First-principles data

DFT-HSE06 gives Cd<sub>3</sub>Zn<sub>3</sub>Te<sub>2</sub>S<sub>2</sub>Se<sub>2</sub> in Cm an atomic volume of 26.7 Å³ per atom.
DFT-PBEsol gives Mg<sub>3</sub>PdGa in Pmmn an atomic volume of 18.7 Å³ per atom.
PET-MAD-S 1.6 (machine-learned potential) predicts that Y<sub>2</sub>PdAu<sub>3</sub>Zn<sub>10</sub> in Cm has an atomic volume of 17.5 Å³ per atom.
PET-MAD-S 1.6 (machine-learned potential) predicts that TaRh<sub>2</sub>Zn in I4/mmm has an atomic volume of 14.7 Å³ per atom.